Simulation summary

Task: estimate the GGA-PBE result for ordered TiW₀.₅Mo₀.₅Al₆ (I4/mmm, #139).
Answer: D(E) averaged from about 0.4 eV below to about 0.4 eV above EF 0.341 states/eV per atom

Q: What does PET-MAD-S 1.6 (machine-learned potential) give for ordered Hf₀.₅Zr₀.₅N (P-6m2, #187)?
A: The C44 is 148.5 GPa, the Poisson's ratio (Hill) is 0.194, the polycrystalline longitudinal elastic wave velocity vl is 6.580 km s⁻¹, the isotropic aggregate VS is 4.056 km s⁻¹ and the ΘD (elastic) is 585.7 K.

Q: What does GGA-PBEsol give for the (010) surface of Ge2BiSbTe5 (Cm) (12.1 Å film)?
A: The average nearest-neighbor distance ⟨dNN⟩ is 2.814 angstrom, the separation of the film's two opposite outermost atomic planes is 9.873 angstrom and the shortest interatomic distance is 2.726 angstrom.

Task: estimate the rVV10 result for a neutral Se self-interstitial in PdSe₂ (palladium diselenide) (Pbca, #61) (24-atom cell, Se-rich).
Answer: defect formation enthalpy ΔHf 2.94 eV

Q: What does RPBE give for the (001) surface of rock-salt YBi (Fm-3m) (9.5 Å film)?
A: The work function φ is 3.62 eV.

Q: What does PET-MAD-S 1.6 (machine-learned potential) give for ordered Zr₀.₅Ti₀.₅Si₀.₅Ge₀.₅ (P2₁/m, #11)?
A: The bulk modulus B0 is 126 GPa.

Q: What does MACE-MPA-0 (machine-learned potential) give for ordered InAl₀.₅Ga₀.₅O₃ (R3, #146)?
A: The C44 is 72.92 GPa, the Poisson's ratio (Hill) is 0.291, the polycrystalline longitudinal elastic wave velocity vl is 6.583 km s⁻¹, the isotropic aggregate VS is 3.571 km s⁻¹ and the ΘD (elastic) is 533.5 K.

Q: What does GGA-PBE give for the (010) surface of indium gallium arsenide In₂GaAs₃ (Cc, #9) (19.0 Å film)?
A: The E_vac − E_CBM is 4.34 eV.